First-principles data

| crystal | system | theory | remark | nearest-neighbour distance d_NN of C (neighbour: Zn), charge 0 [Å] | C dopant offset from the lattice site at q = 0 [Å] | nearest-neighbour distance d_NN of C (neighbour: Zn), charge -1 [Å] | C dopant offset from the lattice site at q = -1 [Å] |
|---|---|---|---|---|---|---|---|
| cubic ZnS | C at the S position (C_S) | r²SCAN | this charge state isn't settled | 2.03 | 0.10 | 1.97 | 0.08 |